First-principles data

pristine Cu(111), ordered monolayer of the carboxylic acid C12H22O2 (R-COOH → RCOO* + ½ H2, R = undec-10-enyl), packing density 5.21 molecules/nm², 2 per supercell by optB88-vdW on rev-vdW-DF2 geometries (remark: not checked against measurements; noisy by about 0.05 eV) => Φ_bare 5.09 eV